DFT results

Within rev-vdW-DF2 on r2SCAN+rVV10 geometries, one Cl2 molecule in low-density SiO$_2$ glass (at one cell's limiting aperture, a ring window of 10 Si and 10 O atoms, centered 2.81 Å from the closest atom of the undeformed glass, nearest contact Cl–O 2.98 Å) (remark: not checked against measurements; the glass is a bond-switching model) is found to have a barrier to permeation (highest point of the easiest path through the glass, relative to the free gas) of -0.11 eV and a barrier to diffusion (highest point of the easiest path through the glass, relative to the lowest site) of 0.44 eV. One HCl molecule in organosilicate glass (SiCOH) with two methyl groups to three Si (modelled as Si27C18O45H54) (at one cell's bottleneck, centred 2.34 Å from the nearest atom of the undisturbed glass, closest contact H to H 1.97 Å) was studied in PBE0-D3(BJ) on r2SCAN+rVV10 geometries (remark: not checked against measurements; the glass is a bond-switching model; one of the path's saddles is unconfirmed, so the barrier may be too low; a lower path may be missing; the top is approximate, as no saddle converged), where its barrier to permeation (highest point of the easiest path through the glass, relative to the free gas) equals -0.08 eV and its barrier to diffusion (highest point of the easiest path through the glass, relative to the lowest site) equals 0.34 eV.